First-principles data

Crystal; Symmetry; Method; Result
GaMgSb; Pnma; r2SCAN; "average atomic basin volume of magnesium from Bader analysis 7.5 Å³; average atomic basin volume of gallium from Bader analysis 23.8 Å³; average atomic basin volume of antimony from Bader analysis 42.2 Å³"
InLa2N3; C2/c; r2SCAN; "E_hull 40 meV atom⁻¹; cohesive energy 5.12 eV per atom; density 6.92 g/cc"